Relaxed structures from a DFT study of an O vacancy near the interface of HfO2 on GaAs(110)

They can include metastable forms and reference structures, such as a clean host or a free molecule. Learned potentials proposed many of the starting structures, and made any amorphous part.

A periodic cell (As48Ga48H4Hf39O77, charge +1, net moment 1 μB), relaxed in r2SCAN:
216
Lattice="11.3358 0 0 0 12.0234 0 -0.0142 0.5917 27.5038" pbc="T T T"
Ga 8.207 2.277 0.099
As 1.248 0.108 0.308
As 6.896 4.377 0.288
Ga 2.828 2.049 0.432
As 1.322 4.042 0.424
Ga 8.693 10.377 0.478
Ga 8.503 6.168 0.625
Ga 2.654 10.151 0.575
As 1.28 8.082 0.712
As 7.337 8.322 0.657
Ga 2.618 6.033 0.793
Ga 5.844 0.182 2.193
As 9.813 2.175 2.195
Ga 0.016 0.224 2.406
As 4.295 2.117 2.417
Ga 5.657 4.171 2.411
As 4.308 10.238 2.373
Ga 11.31 4.082 2.45
As 4.315 6.207 2.499
Ga 5.701 8.235 2.508
As 9.949 6.136 2.563
As 9.958 10.249 2.558
Ga 11.252 8.194 2.696
As 7.076 0.164 4.35
Ga 8.515 2.147 4.3
As 1.43 0.205 4.434
Ga 2.917 2.151 4.443
As 1.461 4.148 4.409
As 7.074 4.144 4.425
Ga 2.869 10.227 4.402
Ga 8.475 6.144 4.508
Ga 2.856 6.178 4.481
As 7.102 8.19 4.508
Ga 8.499 10.211 4.51
As 1.462 8.203 4.559
As 9.925 2.172 6.34
Ga 5.688 0.157 6.372
Ga 0.031 4.16 6.399
Ga 5.682 4.153 6.449
As 4.248 10.198 6.436
Ga 0.024 0.172 6.461
As 4.268 2.158 6.479
As 4.273 6.176 6.487
As 9.933 6.169 6.479
Ga 0.018 8.175 6.538
Ga 5.674 8.189 6.489
As 9.942 10.191 6.501
Ga 8.513 2.16 8.353
As 1.452 4.173 8.395
As 7.108 12.171 8.367
Ga 2.851 2.144 8.484
As 7.086 4.169 8.458
Ga 2.866 6.171 8.497
Ga 8.511 6.167 8.479
As 1.431 8.17 8.537
As 7.092 8.19 8.494
Ga 2.836 10.182 8.455
Ga 8.543 10.168 8.518
As 1.406 12.189 8.506
As 9.957 2.186 10.337
Ga 0.052 4.174 10.38
Ga 5.675 12.148 10.352
As 4.248 2.138 10.495
Ga 5.641 4.157 10.459
As 4.259 6.191 10.522
As 9.917 6.157 10.484
Ga 5.665 8.203 10.492
As 9.981 10.144 10.536
As 4.197 10.188 10.479
Ga 0.043 8.116 10.57
Ga 0.015 12.187 10.562
Ga 8.456 2.232 12.243
As 7.279 12.128 12.212
As 1.49 4.152 12.346
Ga 8.436 6.191 12.449
As 7.033 4.188 12.464
As 7.021 8.189 12.521
Ga 2.712 10.163 12.49
Ga 2.898 2.117 12.584
Ga 2.924 6.143 12.61
As 1.398 8.105 12.624
Ga 8.598 10.058 12.566
As 1.364 12.215 12.647
Ga 5.67 12.062 13.934
As 9.951 2.254 14.185
Ga 11.281 4.373 14.187
As 4.13 10.21 14.402
Ga 5.662 4.13 14.531
As 9.769 6.255 14.483
Ga 5.579 8.207 14.543
As 4.337 2.029 14.559
Ga 11.126 12.195 14.647
As 4.215 6.138 14.728
As 9.928 10.087 14.688
Ga 0.189 8.091 14.824
H 8.919 2.315 15.291
O 1.138 4.62 15.544
O 6.491 11.653 15.59
H 6.502 8.417 15.779
O 7.002 4.121 15.958
O 0.074 0.739 16.519
Hf 4.339 11.903 16.601
Hf 8.316 5.6 16.713
Hf 1.675 6.022 16.703
O 8.582 7.998 17.216
O 9.071 3.824 17.286
Hf 10.105 9.207 17.313
O 5.841 1.212 17.439
O 6.517 6.3 17.428
Hf 7.177 11.636 17.399
O 3.077 1.169 17.468
O 2.724 10.734 17.46
Hf 10.409 2.344 17.646
Hf 6.937 2.872 17.631
O 3.232 7.445 17.615
O 8.523 1.327 17.739
O 2.931 4.855 17.706
O 5.358 10.518 17.771
O 8.952 10.725 17.848
O 5.111 3.774 17.893
O 0.262 5.659 17.974
Hf 4.655 5.942 18.047
Hf 1.282 12.18 18.065
O 1.091 2.469 18.215
Hf 3.247 2.965 18.409
Hf 3.682 9.265 18.465
O 0.1 10.43 18.606
O 8.729 5.992 18.697
Hf 7.4 7.592 18.921
O 10.617 7.992 18.986
O 10.801 0.954 19.144
O 5.262 7.767 19.228
O 7.189 11.841 19.509
Hf 10.563 5.991 19.59
Hf 9.251 11.801 19.65
O 7.179 3.254 19.665
O 10.435 3.504 19.657
O 2.145 9.066 19.841
O 7.657 9.309 19.858
O 1.933 0.683 19.983
O 2.275 3.75 20.049
O 4.92 5.245 19.998
O 4.365 2.129 20.055
O 4.184 10.368 20.21
Hf 0.153 9.186 20.323
Hf 0.724 2.43 20.432
Hf 6.248 10.489 20.657
O 7.244 6.845 20.821
Hf 8.799 3.459 20.936
O 8.908 1.307 21.002
Hf 5.546 3.461 20.971
O 0.675 6.402 21.008
O 10.118 10.635 21.044
O 9.414 5.348 21.193
Hf 3.477 0.593 21.26
Hf 5.259 6.809 21.282
O 3.286 7.083 21.443
Hf 2.268 5.178 21.543
O 10.045 8.068 21.65
O 5.402 12.105 21.642
Hf 3.113 9.175 21.733
O 5.288 8.841 21.881
O 0.157 1.307 22.085
O 0.891 3.72 22.105
O 7.226 4.369 22.115
O 4.115 4.294 22.241
O 1.126 8.944 22.202
O 7.539 10.881 22.332
O 2.885 1.887 22.589
Hf 8.186 6.298 22.573
O 3.041 11.065 22.581
O 5.942 2.334 22.708
Hf 9.204 9.604 22.718
Hf 9.669 0.932 22.891
O 9.336 3.04 22.864
Hf 0.204 7.269 23.037
O 5.876 6.525 23.192
O 7.747 8.295 23.324
O 1.779 5.91 23.363
Hf 6.264 12.289 23.417
O 9.998 6.073 23.601
Hf 0.947 2.446 23.745
O 10.041 11.165 23.788
Hf 5.805 8.668 23.919
O 3.535 8.82 23.934
Hf 4.226 3.064 23.961
Hf 7.599 3.212 24.006
O 7.915 1.167 24.058
O 10.259 8.619 24.159
O 5.54 10.619 24.311
O 4.592 0.977 24.49
O 7.816 5.353 24.48
O 10.716 1.473 24.624
Hf 3.412 11.407 24.565
O 1.721 12.466 24.677
O 2.429 3.238 24.837
O 4.009 5.067 24.78
O 0.186 4.242 24.882
O 5.922 3.553 25.017
Hf 5.82 5.703 25.204
O 0.885 7.293 25.151
Hf 2.033 5.277 25.275
O 0.962 9.892 25.324
Hf 9.818 5.108 25.366
Hf 11.307 11.687 25.4
O 5.691 7.642 25.571
Hf 2.554 8.552 25.657
O 8.816 3.395 25.786
Hf 10.73 8.589 26.066
O 3.417 10.326 26.312
O 3.11 6.785 26.421
O 9.738 6.8 26.56
O 10.006 10.441 26.594
H 3.88 2.614 26.792
H 6.412 8.88 26.973
As 7.034 0.708 27.495

A periodic cell (As48Ga48H4Hf39O77), relaxed in r2SCAN:
216
Lattice="11.3358 0 0 0 12.0234 0 -0.0142 0.5917 27.5038" pbc="T T T"
Ga 8.192 2.284 0.067
As 1.223 0.108 0.329
As 6.873 4.377 0.26
Ga 2.802 2.048 0.439
As 1.296 4.042 0.413
Ga 8.684 10.38 0.474
Ga 8.492 6.159 0.611
Ga 2.636 10.16 0.603
As 1.265 8.082 0.723
As 7.328 8.318 0.667
Ga 2.601 6.03 0.787
Ga 5.826 0.18 2.197
As 9.79 2.169 2.19
Ga 11.319 0.217 2.42
As 4.271 2.108 2.421
Ga 5.64 4.16 2.397
As 4.295 10.227 2.391
Ga 11.296 4.071 2.46
As 4.291 6.189 2.502
Ga 5.681 8.219 2.516
As 9.926 6.12 2.563
As 9.932 10.234 2.565
Ga 11.227 8.182 2.702
Ga 8.49 2.132 4.297
As 7.053 0.143 4.356
As 1.407 0.179 4.441
As 1.434 4.122 4.438
As 7.047 4.117 4.421
Ga 2.843 10.205 4.413
Ga 2.892 2.132 4.453
Ga 8.449 6.117 4.512
Ga 2.829 6.154 4.49
As 7.077 8.16 4.52
Ga 8.466 10.19 4.514
As 1.437 8.175 4.563
As 9.902 2.132 6.336
Ga 0.001 4.125 6.444
Ga 5.651 4.123 6.45
As 4.223 10.159 6.444
Ga 5.656 12.152 6.374
Ga 11.329 0.138 6.464
As 4.238 2.123 6.491
As 4.242 6.132 6.498
As 9.904 6.127 6.488
Ga 11.315 8.142 6.535
Ga 5.641 8.152 6.501
As 9.91 10.152 6.507
Ga 8.483 2.122 8.339
Ga 2.789 10.131 8.448
As 7.074 12.125 8.372
Ga 2.814 2.103 8.495
As 1.409 4.117 8.47
As 7.06 4.116 8.459
Ga 2.822 6.123 8.504
Ga 8.482 6.119 8.491
As 1.399 8.111 8.522
As 7.061 8.132 8.507
Ga 8.501 10.127 8.521
As 1.376 12.138 8.51
As 9.915 2.127 10.335
Ga 5.601 12.07 10.326
As 4.214 2.082 10.506
Ga 0.013 4.121 10.484
Ga 5.607 4.106 10.456
As 4.22 6.11 10.529
As 9.897 6.103 10.5
Ga 5.63 8.139 10.507
As 4.15 10.105 10.471
As 9.957 10.081 10.535
Ga 0.019 8.072 10.554
Ga 11.31 12.138 10.557
Ga 8.304 2.114 12.141
As 7.2 11.993 12.177
As 1.413 4.077 12.546
As 6.995 4.135 12.47
Ga 8.428 6.125 12.464
As 6.998 8.109 12.54
Ga 2.688 10.115 12.489
Ga 2.879 2.07 12.597
Ga 2.864 6.104 12.598
As 1.388 8.046 12.593
Ga 8.598 9.974 12.573
As 1.347 12.168 12.634
Ga 5.632 12.021 13.928
As 9.716 1.956 14.089
Ga 10.956 4.019 14.237
As 4.077 10.179 14.427
Ga 5.611 4.13 14.525
As 9.78 6.136 14.52
Ga 5.531 8.198 14.545
As 4.323 2.003 14.565
As 10.063 9.926 14.675
Ga 11.179 12.093 14.66
As 4.128 6.116 14.753
Ga 0.326 7.891 14.852
H 8.741 2.109 15.23
O 6.457 11.611 15.582
H 6.49 8.312 15.763
O 0.319 3.774 16.04
O 6.883 4.285 16.025
Hf 1.338 5.426 16.449
O 0.145 0.745 16.459
Hf 4.362 11.899 16.604
Hf 8.255 5.725 16.77
O 8.617 8.054 17.195
O 9.023 3.926 17.275
Hf 10.144 9.262 17.308
O 5.859 1.296 17.376
O 2.9 4.688 17.381
Hf 7.249 11.787 17.353
O 3.101 1.161 17.477
O 8.529 1.44 17.537
Hf 10.528 2.51 17.494
O 2.728 10.746 17.48
Hf 7.004 2.929 17.612
O 6.496 6.487 17.596
O 9.004 10.809 17.736
O 5.386 10.642 17.839
Hf 4.633 5.833 17.854
O 5.116 3.759 18.019
O 0.351 5.681 18.011
O 3.574 7.484 17.961
Hf 1.279 12.215 18.07
O 1.153 2.474 18.238
Hf 3.277 2.919 18.423
Hf 3.756 9.38 18.573
O 8.777 6.084 18.714
O 0.053 10.485 18.66
O 10.792 1.013 19.037
Hf 7.545 7.789 18.994
O 10.663 8.015 18.973
O 7.275 11.853 19.447
O 5.603 8.454 19.519
O 7.234 3.295 19.634
O 10.49 3.587 19.612
Hf 10.593 6.026 19.624
Hf 9.348 11.736 19.636
O 4.953 5.48 19.923
O 2.154 9.149 19.906
O 1.978 0.747 19.982
O 2.309 3.865 19.982
O 8.05 9.476 19.952
O 4.401 2.175 20.089
O 4.118 10.537 20.282
Hf 0.766 2.489 20.405
Hf 0.184 9.191 20.358
Hf 6.295 10.454 20.553
O 7.331 6.935 20.823
O 8.981 1.312 20.944
Hf 8.849 3.465 20.895
Hf 5.57 3.598 20.894
O 0.718 6.493 21.001
O 10.259 10.714 21.124
Hf 3.55 0.598 21.235
O 9.461 5.365 21.194
Hf 5.325 7.036 21.22
Hf 2.33 5.267 21.512
O 3.347 7.187 21.475
O 5.494 12.097 21.562
O 10.075 8.085 21.655
Hf 3.11 9.27 21.808
O 0.198 1.361 22.05
O 5.287 9.005 21.987
O 0.963 3.775 22.068
O 7.265 4.408 22.065
O 4.131 4.335 22.176
O 1.139 8.99 22.266
O 7.581 10.897 22.303
O 2.908 1.913 22.573
O 5.966 2.38 22.617
Hf 8.216 6.329 22.57
O 3.082 11.149 22.645
Hf 9.228 9.644 22.701
Hf 9.717 0.94 22.846
O 9.364 3.052 22.823
O 5.91 6.593 23.126
Hf 0.225 7.302 23.058
O 1.811 5.954 23.347
O 7.779 8.33 23.343
Hf 6.307 12.306 23.347
O 10.019 6.094 23.602
Hf 0.996 2.474 23.708
O 10.048 11.193 23.805
Hf 4.246 3.087 23.883
Hf 7.612 3.232 23.944
O 7.944 1.196 23.998
Hf 5.858 8.737 23.958
O 3.552 8.91 23.993
O 10.268 8.645 24.163
O 4.647 1.027 24.444
O 7.834 5.365 24.45
O 5.611 10.683 24.36
O 10.763 1.496 24.58
Hf 3.476 11.457 24.612
O 4.028 5.108 24.718
O 1.76 12.483 24.716
O 2.471 3.267 24.816
O 0.217 4.265 24.853
O 5.937 3.575 24.956
Hf 5.838 5.724 25.143
O 0.893 7.313 25.156
Hf 2.061 5.302 25.252
Hf 9.841 5.11 25.356
O 0.957 9.91 25.353
Hf -0.009 11.717 25.4
O 5.702 7.644 25.567
Hf 2.554 8.589 25.689
O 8.823 3.405 25.757
Hf 10.722 8.61 26.069
O 3.11 6.797 26.42
O 3.425 10.356 26.357
O 9.734 6.804 26.552
O 10 10.46 26.596
H 3.851 2.593 26.8
H 6.393 8.877 26.991
As 7.02 0.707 27.494

A periodic cell (As48Ga48H4Hf39O77, charge -2), relaxed in r2SCAN:
216
Lattice="11.3358 0 0 0 12.0234 0 -0.0142 0.5917 27.5038" pbc="T T T"
Ga 8.189 2.284 0.047
As 6.859 4.372 0.249
As 1.207 0.098 0.33
Ga 2.777 2.047 0.44
As 1.267 4.039 0.396
Ga 8.683 10.366 0.452
Ga 8.484 6.151 0.586
Ga 2.622 10.145 0.597
As 1.249 8.067 0.72
As 7.313 8.313 0.66
Ga 2.589 6.016 0.775
Ga 5.808 0.189 2.19
As 9.767 2.179 2.188
Ga 11.297 0.225 2.419
As 4.246 2.121 2.422
Ga 5.623 4.174 2.391
As 4.27 10.237 2.392
Ga 11.274 4.083 2.457
As 4.264 6.198 2.505
Ga 5.658 8.229 2.512
As 9.899 6.131 2.559
As 9.912 10.238 2.558
Ga 11.214 8.187 2.706
Ga 8.461 2.157 4.297
As 1.375 0.205 4.443
As 7.021 0.166 4.35
As 1.399 4.15 4.442
As 7.013 4.143 4.426
Ga 2.813 10.227 4.422
Ga 2.863 2.16 4.458
Ga 8.418 6.144 4.516
Ga 2.799 6.181 4.502
As 7.042 8.184 4.52
Ga 8.44 10.212 4.513
As 1.401 8.2 4.587
As 9.858 2.171 6.338
Ga 5.618 0.164 6.375
Ga 11.289 0.176 6.473
As 4.199 2.164 6.497
Ga 5.613 4.167 6.466
Ga 11.288 4.171 6.451
As 4.196 6.175 6.516
As 9.855 6.173 6.501
Ga 5.605 8.19 6.511
As 4.18 10.194 6.455
As 9.863 10.192 6.515
Ga 11.275 8.184 6.58
Ga 8.432 2.171 8.348
As 7.017 12.174 8.371
Ga 2.744 2.173 8.495
As 1.35 4.188 8.47
As 7.015 4.174 8.477
Ga 2.769 6.191 8.539
Ga 8.441 6.179 8.528
As 7.01 8.188 8.519
Ga 2.731 10.176 8.466
As 1.327 12.191 8.512
As 1.325 8.169 8.593
Ga 8.464 10.179 8.554
As 9.881 2.184 10.321
Ga 5.482 12.158 10.299
As 4.127 2.175 10.502
Ga 5.545 4.186 10.481
Ga 11.301 4.188 10.508
As 9.853 6.176 10.539
Ga 5.556 8.209 10.517
As 4.061 10.17 10.493
As 4.148 6.18 10.568
As 9.868 10.151 10.581
Ga 11.257 12.177 10.572
Ga 11.304 8.158 10.697
Ga 8.255 2.18 12.113
As 7.082 12.104 12.1
As 6.98 4.217 12.466
Ga 8.375 6.247 12.515
As 6.958 8.233 12.504
Ga 2.559 10.148 12.528
Ga 2.79 2.125 12.611
As 1.344 4.148 12.579
Ga 2.774 6.198 12.674
Ga 8.506 10.167 12.676
As 1.256 12.233 12.663
As 1.263 8.098 12.812
Ga 5.573 12.096 13.897
As 9.627 2.032 14.076
Ga 10.827 4.12 14.223
As 4.054 10.224 14.393
Ga 5.578 4.166 14.503
Ga 5.537 8.25 14.515
As 4.26 2.063 14.574
As 9.719 6.225 14.575
As 10.029 9.923 14.551
Ga 10.98 12.093 14.661
As 4.166 6.161 14.772
H 8.569 2.201 15.139
Ga 0.524 7.622 15.326
O 6.418 11.654 15.55
H 6.471 8.397 15.752
O 0.231 3.647 16.003
O 6.726 4.314 16.165
O 0.117 0.711 16.464
Hf 1.422 5.153 16.451
Hf 4.389 11.854 16.578
Hf 8.238 5.702 16.777
O 9.001 3.888 17.243
O 8.64 8.038 17.193
Hf 10.215 9.193 17.235
O 3.129 4.49 17.277
Hf 7.297 11.751 17.295
O 3.104 1.1 17.444
O 5.869 1.286 17.381
O 8.556 1.411 17.504
Hf 10.532 2.456 17.468
O 2.762 10.691 17.486
Hf 7.048 2.879 17.637
O 6.537 6.532 17.652
O 9.044 10.807 17.692
Hf 4.702 5.782 17.793
O 5.422 10.606 17.803
O 3.686 7.423 18.032
Hf 1.283 12.166 18.037
O 0.502 5.529 18.057
O 1.185 2.441 18.216
Hf 3.325 2.813 18.444
O 5.229 3.725 18.398
Hf 3.813 9.354 18.573
O 8.839 6.058 18.697
O 0.072 10.44 18.652
O 10.721 7.948 18.936
O 10.831 0.965 19.04
Hf 7.64 7.802 18.992
O 7.304 11.823 19.403
O 5.7 8.508 19.543
O 7.35 3.189 19.648
O 10.521 3.535 19.594
Hf 10.665 5.96 19.574
Hf 9.388 11.658 19.602
O 4.959 5.55 19.936
O 2.197 9.112 19.903
O 2.022 0.723 19.951
O 2.361 3.828 19.95
O 8.142 9.487 20
O 4.426 2.089 20.128
Hf 0.221 9.132 20.321
O 4.145 10.526 20.273
Hf 0.8 2.449 20.376
Hf 6.346 10.453 20.548
Hf 5.584 3.641 20.683
O 7.386 6.914 20.805
O 9.03 1.257 20.946
Hf 8.91 3.421 20.907
O 0.769 6.467 20.977
O 10.327 10.669 21.111
Hf 3.576 0.544 21.23
O 9.525 5.329 21.176
Hf 5.384 7.073 21.204
Hf 2.393 5.242 21.479
O 3.399 7.176 21.504
O 10.108 8.038 21.637
O 5.523 12.059 21.576
Hf 3.132 9.242 21.806
O 0.233 1.339 22.037
O 1.018 3.747 22.038
O 7.292 4.385 22.011
O 5.313 9.021 22.002
O 4.182 4.278 22.111
O 1.169 8.955 22.258
O 7.633 10.896 22.307
Hf 8.266 6.29 22.534
O 2.931 1.867 22.57
O 6.034 2.344 22.631
Hf 9.268 9.619 22.662
O 3.106 11.112 22.658
Hf 9.746 0.909 22.837
O 9.4 3.025 22.839
Hf 0.256 7.261 23.026
O 5.952 6.585 23.106
O 1.844 5.918 23.318
O 7.816 8.311 23.319
Hf 6.348 12.301 23.348
O 10.056 6.06 23.592
Hf 1.045 2.445 23.682
Hf 4.299 3.066 23.812
O 10.093 11.161 23.79
Hf 7.604 3.204 23.885
O 7.991 1.174 24.013
Hf 5.91 8.726 23.954
O 3.584 8.891 24.009
O 10.297 8.614 24.134
O 4.677 1.007 24.439
O 7.865 5.324 24.414
O 5.654 10.666 24.376
O 10.812 1.469 24.57
Hf 3.522 11.429 24.614
O 4.059 5.109 24.658
O 1.798 12.442 24.73
O 2.525 3.248 24.782
O 0.257 4.231 24.834
O 5.957 3.564 24.947
Hf 5.87 5.706 25.097
O 0.92 7.282 25.137
Hf 2.099 5.273 25.218
Hf 9.872 5.067 25.341
O 0.971 9.875 25.354
Hf 0.018 11.694 25.387
O 5.746 7.621 25.555
Hf 2.57 8.564 25.682
O 8.847 3.389 25.772
Hf 10.732 8.582 26.038
O 3.129 6.768 26.417
O 3.433 10.333 26.367
O 9.734 6.778 26.53
O 10 10.428 26.577
H 3.829 2.592 26.808
H 6.375 8.885 26.986
As 7.016 0.705 27.489

A periodic cell (As48Ga48H4Hf39O77, charge +1, net moment 1 μB), relaxed in r2SCAN:
216
Lattice="11.3358 0 0 0 12.0234 0 -0.0142 0.5917 27.5038" pbc="T T T"
Ga 8.188 2.279 0.055
As 1.225 0.104 0.333
As 6.877 4.374 0.261
Ga 2.806 2.036 0.436
As 1.31 4.035 0.42
Ga 8.686 10.371 0.468
Ga 8.498 6.153 0.608
Ga 2.638 10.153 0.601
As 1.268 8.079 0.728
As 7.331 8.311 0.666
Ga 2.605 6.027 0.785
Ga 5.831 0.171 2.19
As 9.793 2.164 2.187
Ga 11.322 0.209 2.418
As 4.275 2.104 2.422
Ga 5.644 4.153 2.389
As 4.299 10.224 2.389
Ga 11.301 4.062 2.453
As 4.297 6.188 2.502
Ga 5.688 8.214 2.512
As 9.931 6.114 2.564
As 9.933 10.231 2.565
Ga 11.231 8.174 2.697
Ga 8.497 2.126 4.288
As 7.056 0.143 4.351
As 1.409 0.177 4.443
Ga 2.896 2.126 4.446
As 1.436 4.121 4.438
As 7.048 4.118 4.421
Ga 2.85 10.198 4.406
Ga 2.834 6.147 4.481
Ga 8.455 6.111 4.506
As 7.08 8.159 4.521
Ga 8.473 10.182 4.512
As 1.44 8.176 4.563
As 9.902 2.135 6.334
Ga 0.008 4.12 6.439
Ga 5.654 4.115 6.443
As 4.224 10.16 6.442
Ga 5.661 12.146 6.367
As 4.238 2.123 6.489
As 4.242 6.135 6.497
As 9.905 6.129 6.487
Ga 5.646 8.148 6.498
Ga 11.322 8.135 6.53
As 9.911 10.154 6.508
Ga -0.001 12.156 6.463
Ga 8.487 2.117 8.334
Ga 2.795 10.125 8.447
As 7.073 12.128 8.367
Ga 2.82 2.098 8.493
As 1.41 4.119 8.469
As 7.058 4.121 8.458
Ga 2.827 6.117 8.501
Ga 8.483 6.117 8.484
As 1.397 8.115 8.523
As 7.059 8.137 8.51
Ga 8.505 10.124 8.523
As 1.376 12.14 8.513
As 9.912 2.131 10.332
Ga 5.606 12.065 10.326
As 4.216 2.085 10.504
Ga 0.013 4.117 10.482
Ga 5.61 4.102 10.453
As 4.219 6.116 10.528
As 9.892 6.106 10.494
Ga 0.013 8.07 10.55
Ga 5.634 8.137 10.511
As 4.149 10.109 10.472
As 9.951 10.089 10.539
Ga 11.314 12.138 10.564
Ga 8.3 2.117 12.14
As 7.198 11.997 12.177
As 1.409 4.078 12.538
As 6.991 4.141 12.471
Ga 8.424 6.126 12.455
As 6.994 8.113 12.549
Ga 2.686 10.116 12.491
Ga 2.885 2.071 12.601
Ga 2.861 6.098 12.594
As 1.383 8.05 12.582
Ga 8.596 9.973 12.586
As 1.348 12.175 12.637
Ga 5.631 12.021 13.934
As 9.713 1.965 14.085
Ga 10.958 4.023 14.239
As 4.075 10.182 14.423
Ga 5.607 4.137 14.534
As 9.776 6.139 14.511
As 4.326 2.008 14.564
Ga 5.516 8.195 14.552
As 4.112 6.119 14.74
As 10.059 9.939 14.676
Ga 11.177 12.105 14.665
Ga 0.297 7.897 14.819
H 8.745 2.118 15.232
O 6.451 11.608 15.584
H 6.476 8.31 15.768
O 0.323 3.781 16.036
O 6.88 4.291 16.022
O 0.142 0.75 16.457
Hf 1.348 5.424 16.455
Hf 4.36 11.897 16.614
Hf 8.253 5.735 16.776
O 8.614 8.05 17.192
O 9.021 3.932 17.272
Hf 10.138 9.264 17.319
O 5.856 1.3 17.375
O 2.906 4.688 17.383
Hf 7.247 11.793 17.357
O 3.096 1.164 17.471
O 8.526 1.445 17.533
Hf 10.524 2.517 17.503
O 2.728 10.747 17.481
Hf 7.002 2.933 17.613
O 6.492 6.486 17.597
O 9.001 10.811 17.736
O 5.384 10.645 17.846
Hf 4.633 5.836 17.882
O 5.115 3.761 18.023
O 0.349 5.69 18.006
O 3.563 7.484 17.951
Hf 1.276 12.218 18.07
O 1.151 2.477 18.237
Hf 3.278 2.916 18.428
Hf 3.751 9.376 18.576
O 8.773 6.086 18.717
O 0.053 10.486 18.659
O 10.789 1.014 19.035
Hf 7.54 7.791 19
O 10.657 8.019 18.974
O 7.274 11.859 19.448
O 5.596 8.449 19.518
O 7.234 3.296 19.634
O 10.489 3.59 19.608
Hf 10.593 6.027 19.625
Hf 9.345 11.739 19.642
O 4.95 5.482 19.93
O 2.152 9.147 19.906
O 8.046 9.48 19.948
O 1.978 0.751 19.979
O 2.308 3.867 19.981
O 4.4 2.174 20.09
O 4.115 10.537 20.285
Hf 0.765 2.491 20.408
Hf 0.183 9.191 20.36
Hf 6.289 10.458 20.552
O 7.329 6.937 20.825
O 8.982 1.315 20.947
Hf 8.848 3.468 20.897
Hf 5.571 3.594 20.899
O 0.717 6.495 21
O 10.258 10.714 21.124
Hf 3.547 0.597 21.237
O 9.462 5.367 21.194
Hf 5.324 7.039 21.229
Hf 2.33 5.268 21.512
O 3.346 7.188 21.477
O 5.492 12.1 21.563
O 10.074 8.086 21.655
Hf 3.109 9.271 21.81
O 5.289 9.007 21.988
O 0.199 1.363 22.051
O 0.963 3.776 22.07
O 7.265 4.41 22.065
O 4.131 4.334 22.176
O 1.138 8.993 22.268
O 7.58 10.898 22.302
O 2.907 1.913 22.576
O 5.967 2.381 22.618
Hf 8.218 6.331 22.571
O 3.083 11.15 22.649
Hf 9.226 9.646 22.702
Hf 9.717 0.944 22.849
O 9.363 3.055 22.826
O 5.91 6.594 23.132
Hf 0.225 7.303 23.056
O 1.81 5.955 23.347
O 7.779 8.33 23.344
Hf 6.308 12.306 23.347
O 10.021 6.094 23.602
Hf 0.999 2.474 23.71
O 10.05 11.193 23.806
Hf 4.246 3.088 23.884
Hf 7.608 3.232 23.941
O 7.943 1.197 24
Hf 5.861 8.741 23.961
O 3.554 8.908 23.993
O 10.266 8.645 24.164
O 4.649 1.029 24.446
O 5.612 10.685 24.364
O 7.834 5.365 24.45
O 10.764 1.497 24.583
Hf 3.478 11.461 24.614
O 4.026 5.111 24.715
O 1.761 12.483 24.723
O 2.472 3.266 24.822
O 0.218 4.266 24.858
O 5.935 3.578 24.958
Hf 5.836 5.728 25.137
Hf 2.061 5.303 25.249
O 0.894 7.313 25.158
Hf 9.84 5.109 25.353
O 0.958 9.907 25.358
Hf -0.01 11.716 25.397
O 5.703 7.647 25.571
Hf 2.557 8.589 25.684
O 8.822 3.403 25.76
Hf 10.725 8.607 26.065
O 3.111 6.797 26.424
O 3.426 10.354 26.359
O 9.738 6.798 26.556
O 10.001 10.458 26.599
H 3.862 2.576 26.805
H 6.395 8.859 26.99
As 7.022 0.702 27.494
